DFT-r2SCAN predicts that Ca2AuGe3 (Fmmm) has a N(EF) of 0.13 per eV per atom.

DFT-r2SCAN gives Pd2AgTl (P4/mmm) a N(EF) of 0.15 per eV per atom.

DFT-r2SCAN predicts that Zr3C2S (P63/mmc, hexagonal) has a N(EF) of 0.18 per eV per atom.

DFT-r2SCAN gives Fe2Si (P4/mmm, tetragonal) a N(EF) of 0.50 per eV per atom.